First-principles data

## Ga3AlAsSb3 (Pmm2, orthorhombic), -2.4% biaxial strain in the (100) plane
SCAN0 results
calculated band gap: 1.7 eV